{"formula": "Al-site W at the Σ11 (113) symmetric grain boundary ([1-10] tilt axis) of L12-type Al3Sc", "case": "one solute atom per 1.11 nm²", "xc": "DFT (PBEsol)", "remark": "not checked against measurements", "Rice-Wang strengthening energy per solute atom (positive = strengthening, negative = embrittling), solute left at its as-cleaved site [eV]": 0.94}
{"formula": "hydroxylated m-HfO2 ((-111)) with surface densities of 2.3 terminal OH, 2.3 bridging OH and 2.3 H2O per nm²", "case": "reaction O-H* + Ti(OiPr)4 → O-Ti(OiPr)3* + iPrOH (first ligand exchange), 1.31 nm² cell", "xc": "r²SCAN+rVV10", "d_Ti-O (new bond, final state) [Å]": 2.05}
{"formula": "aqueous cleavage of the Si-Si bond of SiH2(NH2)-SiH3 (a cluster model of silicon-rich nitride) by OH⁻", "case": "3 further explicit waters, etchant at 1 mol/L, associative path", "xc": "ωB97M-V/SMD//B3LYP-D4", "remark": "this method missed its lab check", "gas-phase electronic contribution to ΔG‡ at 25 °C [kJ mol⁻¹]": -49.5, "continuum solvation term of the activation Gibbs energy ΔG‡ at 25 °C [kJ mol⁻¹]": 35.3, "ΔZPE‡ at 25 °C [kJ mol⁻¹]": 1.9, "thermal enthalpy part of the Gibbs energy barrier at 25 °C [kJ mol⁻¹]": -1.3, "−TΔS contribution to ΔG‡ at 25 °C [kJ mol⁻¹]": 51.3}
{"formula": "InGaZnO4 (amorphous, quench rate = 270 K/ps)", "case": "O atom (of those within 4 Å) whose 1s level changes most at an O vacancy (charge +2)", "xc": "LAK with a full core hole on r²SCAN geometries", "remark": "such values missed their lab check; a learned potential made the glass; some sites aren't minima in HSE06; some sites include a lasting rearrangement of the glass", "shift of the O K-edge absorption threshold with respect to the same atom in the absence of the defect, maximum across 34 sites [eV]": 0.62, "standard deviation (1σ) of the O K-edge absorption onset shift over 34 sites [eV]": 0.53, "E_onset(defect) − E_onset(defect-free) for the O K edge of the same atom, averaged over the 4 sites bound to 2 In and 1 Ga [eV]": -0.62, "E_onset(defect) − E_onset(defect-free) for the O K edge of the same atom, averaged over the 3 sites bound to 2 In and 2 Zn [eV]": 0.37, "E_onset(defect) − E_onset(defect-free) for the O K edge of the same atom, averaged over the 6 sites bound to 1 In and 2 Ga [eV]": -0.16, "averaged shift in the absorption threshold energy of the O K edge relative to the same atom without the defect, 5 sites bonded to 1 In, 1 Ga and 2 Zn [eV]": -0.14}